HSE06 run on Ba₃NiO₄ in R3̄c finished: theoretical smallest direct gap = 3.62 eV
HSE06 run on BaLaAlO4 in P212121 finished: ΔHf = -3.23 eV atom⁻¹
r2SCAN run on CaMn2Al10 in Fmmm finished: average volume per atom = 16.5 Å³ per atom
Boltzmann equation in r2SCAN run on CaGeO₃ wollastonite in P1̄ finished: wave-like tunneling fraction of the lattice thermal conductivity at 300 K from the Boltzmann transport equation with r2SCAN = 21.79 %, anisotropy factor κ_lat(max)/κ_lat(min) at T = 300 K from the BTE with the r2SCAN meta-GGA = 1.40, 300 K lattice thermal conductivity (LTC) in the lowest-κ direction from r2SCAN Boltzmann transport calculations = 2.19 W/m-K, ⟨Γ/ω⟩ (phonon BTE, r2SCAN, 300 K) = 4.12 %, directionally averaged lattice thermal conductivity κL at 300 K from the r2SCAN phonon BTE = 2.65 W/m-K, isotropically averaged lattice contribution to the thermal conductivity for a crystallite size of 20 nm at 300 K (DFT, r2SCAN) = 1.42 W/m-K